Computed values

Compound	Theory	Remark	Result
BaZrO₃/PbHfO₃ interface on BaZrO₃(001)	a dielectric-dependent hybrid + SOC	-	valence band discontinuity ΔE_v (positive if higher in BaZrO₃) -0.893 eV; calculated energy gap of BaZrO₃ 5.16 eV; calculated energy gap of PbHfO₃ 2.97 eV
β-Al₀.₇₅In₀.₅Ga₀.₇₅O₃/β-Al₁.₂₅In₀.₂₅Ga₀.₅O₃ interface on β-Ga₂O₃(−201)	a dielectric-dependent hybrid + SOC	this method failed a lab check: barrier for holes	valence band discontinuity ΔE_v (positive if higher in β-Al₀.₇₅In₀.₅Ga₀.₇₅O₃) 0.439 eV